DFT results

Ta3SnC (Cmcm) was studied in PBEsol, where its frequency of the lowest Γ-point optical mode (negative values denote imaginary frequencies) equals 76.24 cm⁻¹.